First-principles data

Task: estimate the r2SCAN result for Ni5CuGe2(112) surface (space group I4/mmm, No. 139) (spin polarisation off).
Answer: E_surf 1.9 J/m2

Q: What does band alignment in G0W0 (on r²SCAN's bands) give for RbLi2Sc3O6(20-1) surface (space group P2/m, No. 10) (remark: a learned potential puts a cut that couldn't be used 0.32 J/m² lower)?
A: The E_vac − E_VBM (G0W0, lowest-energy surface) is 6.05 eV and the EA (G0W0) is -0.02 eV.

Q: What does r2SCAN give for ScMnAl (space group Imma, No. 74)?
A: The B_0 is 80 GPa.

Task: estimate the r2SCAN result for Ni4Ge3Si(012) surface (space group P21/m, No. 11).
Answer: adsorption energy of H2O calculated with the r²SCAN functional -0.53 eV, adsorption energy of NH3 calculated with the r²SCAN functional -1.11 eV and r²SCAN relative adsorption energy ΔΔE_ads(H2O − NH3) 0.58 eV